First-principles data

* non-crystalline Ga-Zn oxide of metal composition Ga:Zn = 1:5, O atom (bonded to 4 Zn; 3.00 Å from the defect) at an O vacancy holding two H (charge 0; as two H on metals; the missing O was bonded to 4 Zn; nearest metals Zn at 1.6 Å, Zn at 2.1 Å, Zn at 2.1 Å, Zn at 2.7 Å and Zn at 3.5 Å): r²SCAN (remark: not checked against measurements; a learned potential made the glass; includes a lasting rearrangement of the glass; with the core hole its sign may differ) initial-state O 1s core-level shift (CLS) from the mean O binding energy in the defect-free film -0.04 eV, initial-state contribution to the O 1s binding energy shift, referenced to the same atom with no defect present -0.09 eV
* interstitial H near the interface of SiO2 on Si0.5Ge0.5(001) strained to Si, 4.0 Å into the Si0.5Ge0.5 from interface 2, bonded to 2 Si at charge +1, bonded to 1 Si at charge -1: r²SCAN (remark: one site in one model; one charge is only metastable; the same calculation in HSE06 missed its lab check) energy of the 0/-1 transition level relative to the valence-band edge of Si0.5Ge0.5 -0.02 eV
* gaseous Pt(NH2NH)(CH3)(CO)2: ωB97X-D3(BJ) electric dipole moment 1.12 D
* Si(001)–SiO2 interface, Si dangling bond (backed by three O) with Al in place of the Si (charge 0; 3.2 Å into the amorphous SiO2 from the interface; nearest its centre are Al at 0.0 Å, O at 1.7 Å and O at 1.7 Å) in a stack: PBEsol on HSE06 geometries (remark: atoms' shifts narrowly missed their lab check; one small model of the interface) defect-induced initial-state O 1s binding-energy shift for one atom 1.7 Å from the defect center (3rd highest value among 3 site types at that distance) -0.37 eV, defect-induced chemical shift of the oxygen 1s binding energy (initial state, one atom, 2nd highest value among 3 environments at 1.7 Å from the defect centre) -0.29 eV, initial-state O 1s core-electron binding energy shift (ΔCEBE) induced by the defect on one atom lying 1.7 Å from its centre, the highest in value of 3 classes at that radius -0.19 eV, change in initial-state Si 2p binding energy caused by the defect at one atom 2.9 Å from its centre -0.14 eV, change in initial-state O 1s binding energy caused by the defect at one atom 3.0 Å from its centre 0.15 eV, change in initial-state Si 2p binding energy caused by the defect at one atom 3.0 Å from its centre -0.14 eV
* the aqueous cleavage of the Sn-O bond of Sn(CH3)(OH)2-OSn(OH)2CH3 (a cluster model of a tin-oxo resist) by HF2⁻, 3 further explicit waters, etchant at 1 mol/L, a path on which the metal first binds the new group: PBE0-D3(BJ)/SMD//B3LYP-D4 (remark: this method missed its lab check; the metal has fewer neighbors than in many solids, so may react far more easily than its film; the metal may hold too few waters; ωB97M-V's barriers on metals are below measured ones; forms with a further bridge, which can be much lower, were left out) lg(k/s⁻¹) per bond from Eyring theory at 25 °C and c(etchant) = 1 mol/L 8.3
* isolated Co adatom on Cu(100) with 25% Ga in the top layer: transition-state theory on PBEsol with r2SCAN+rVV10's prefactor (remark: not checked against measurements; the added element's arrangement is assumed; the prefactor is assumed, and may be tenfold off) exchange frequency per pathway with a surface atom at 25 °C 61000 s⁻¹, exchange frequency per pathway with a surface atom at 100 °C 2.2e+06 s⁻¹, exchange frequency per pathway with a surface atom at 250 °C 1.4e+08 s⁻¹, exchange frequency per pathway with a surface atom at 400 °C 1.3e+09 s⁻¹
* scission of surface-bound CH2CO into surface-bound CH2 and CO on Rh(100): rev-vdW-DF2 C–C distance at the transition state (breaking bond) 1.76 Å, magnitude of the imaginary frequency at the transition state in the rigid-slab approximation 385 cm⁻¹, transition-state net Bader charge of the adsorbate -0.26 e, zero-point energy correction to the forward activation energy -0.06 eV
* aqueous oxidation of the Ge-Ge bond of GeH3-GeH3 (a cluster model of germanium) by H2O2 with NH3, 3 further explicit waters, etchant at 1 mol/L, its parts already together, one-step oxidation: ωB97M-V/SMD//B3LYP-D4 (remark: this method missed its lab check) Gibbs energy change ΔG for forming the prereaction complex from the separated reactants at 25 °C 26.2 kJ mol⁻¹, relative Gibbs energy of the TS referenced to separated reactants (2 Ge-O bonds formed, Ge-Ge bond broken, O-O bond broken, 25 °C) 147.1 kJ mol⁻¹, Gibbs free energy of the product complex relative to the separated reactants at 25 °C -321.9 kJ mol⁻¹
* CH2C(CH2)N* fragmentation step giving CH2CN* + CH2* on a HfN(100) slab with an Hf/N mixed termination: harmonic transition-state theory on r2SCAN+rVV10//rev-vdW-DF2 (remark: the same calculation in rev-vdW-DF2 missed its lab check on barriers) lg(k_fwd/s⁻¹) at 200 °C -1.8, lg(k_fwd/s⁻¹) at 300 °C 1.0, lg(k_fwd/s⁻¹) at 400 °C 2.9, log10 of the site-normalized backward rate constant in s⁻¹ at unit coverages, 300 °C 4.3
* wurtzite GaN (space group P63mc), Fe on Ga's site next to Si on Ga's site, charge 0, C1 symmetry, local vibrational mode: the 8th highest of 8, in a phonon gap: r²SCAN fraction of the mode's kinetic energy on an N atom 1.79 Å from the defect's Si (3rd largest fraction among 3 such atoms) 0.03, polar angle θ of the displacement relative to c (defect Si) 77 degrees
* Ge_Ta in a-TaB2, mean over sites: RPBE on r2SCAN geometries (remark: not checked against measurements; a learned potential made the glass; some hops end in hardly any well; only 2 sites gave a value; sites were chosen for an easy hop of the host's atom) activation energy of the vacancy hop relative to that of Ta itself (difference in barriers minus vacancy binding) -2.02 eV
* interstitial O2 in a-InGaZnO with In:Ga:Zn = 2:1:2, mean over sites beside voids: r²SCAN (remark: a learned potential made the glass; not checked against measurements; it may sooner change its charge at most sites; a lower hop is often missed; one hop doesn't show how mobile it is; the sites that gave a value needn't be typical) barrier height of the easiest single hop of O2 to a new site, charge state 0 1.21 eV